{"compound": "Pd2YSi2", "space_group": "I4/mmm", "method": "r2SCAN meta-GGA", "electronic density of states near the Fermi level (within about 0.2 eV) [states/eV per atom]": 0.463}
{"compound": "Pt3RhNb", "system": "(001)-cut slab, thickness ≈ 8 Å, indexed as {110} in the underlying tetragonal cell, Ti substituted for the outermost Nb", "method": "DFT (PBEsol)", "electronic density of states near the Fermi level (within about 0.2 eV) [states/eV per atom]": 0.850}
{"compound": "Al3Ru2(110) surface", "space_group": "I4/mmm", "system": "film 8.7 angstroms in thickness", "method": "optB88-vdW", "electronic density of states near the Fermi level (within about 0.2 eV) [states/eV per atom]": 0.480}
{"compound": "ZrTiSn", "system": "(001) film, about 8 Å thick (on the ordered crystal's own axes), with Pb for the outermost Sn", "method": "DFT (PBEsol)", "electronic density of states near the Fermi level (within about 0.2 eV) [states/eV per atom]": 1.456}
{"compound": "In5Ir2Ba(100) surface", "space_group": "Immm", "system": "film 10.9 angstroms in thickness", "method": "DFT-LDA", "electronic density of states near the Fermi level (within about 0.2 eV) [states/eV per atom]": 0.539}
{"compound": "TaTiGe(001) surface", "space_group": "I4/mmm", "system": "film 7.1 angstroms in thickness", "method": "DFT (PBEsol)", "electronic density of states near the Fermi level (within about 0.2 eV) [states/eV per atom]": 0.785}
{"compound": "RhCoPt2", "space_group": "R-3m", "system": "(11-20) surface, 5.4 Å film", "method": "HSE06 hybrid DFT", "electronic density of states near the Fermi level (within about 0.2 eV) [states/eV per atom]": 0.360, "spin polarisation near the Fermi level [%]": -50.55, "highest spin magnetic moment among all atomic sites [μB]": 2.454}
{"compound": "NiPt3La3(100) surface", "space_group": "Imm2", "system": "film 8.1 angstroms in thickness", "method": "HSE06 hybrid DFT", "electronic density of states near the Fermi level (within about 0.2 eV) [states/eV per atom]": 0.431}
{"compound": "AgAuSc", "system": "(110)-cut slab, ≈7 Å thick, Ag → Cu substitution at the outermost Ag sites", "method": "GAM", "electronic density of states near the Fermi level (within about 0.2 eV) [states/eV per atom]": 0.769}
{"compound": "AgP2F12", "space_group": "P-1", "system": "sheet, 2 layers", "method": "r²SCAN+D3(BJ)", "remark": "doubtful: the average over energy may be far from the value at the Fermi level itself, and can even change the other way", "electronic density of states near the Fermi level (within about 0.2 eV) [states/eV per atom]": 0.367}
{"compound": "V3Mo3Sb2", "space_group": "R32", "method": "DFT (PBEsol)", "electronic density of states near the Fermi level (within about 0.2 eV) [states/eV per atom]": 0.646, "shear modulus (VRH average) [GPa]": 110.2, "Hill-averaged Young's modulus [GPa]": 282.8, "C11 [GPa]": 361.3, "C12 [GPa]": 144.2, "C13 [GPa]": 150.0}
{"compound": "Pd2Al", "space_group": "I4/mmm", "method": "DFT-LDA", "electronic density of states near the Fermi level (within about 0.2 eV) [states/eV per atom]": 0.369, "average Fermi velocity [10⁵ m/s]": 7.024}
{"compound": "Hf4NiGe4", "space_group": "C2/m", "system": "(110) surface, 3.5 Å film", "method": "r2SCAN meta-GGA", "electronic density of states near the Fermi level (within about 0.2 eV) [states/eV per atom]": 0.786}
{"compound": "Pd2Ca3As4", "space_group": "C2/m", "method": "optB88-vdW", "electronic density of states near the Fermi level (within about 0.2 eV) [states/eV per atom]": 0.333}
{"compound": "CoPt2Ni", "space_group": "R-3m", "method": "r²SCAN+rVV10", "electronic density of states near the Fermi level (within about 0.2 eV) [states/eV per atom]": 0.808, "average Fermi velocity [10⁵ m/s]": 4.268, "spin polarisation near the Fermi level [%]": -57.16, "highest spin magnetic moment among all atomic sites [μB]": 2.074}
{"compound": "Co2Ni3Al2", "space_group": "C2/m", "system": "(100) surface, 7.5 Å film", "method": "r2SCAN meta-GGA", "electronic density of states near the Fermi level (within about 0.2 eV) [states/eV per atom]": 0.594, "spin polarisation near the Fermi level [%]": -41.15, "highest spin magnetic moment among all atomic sites [μB]": 1.916}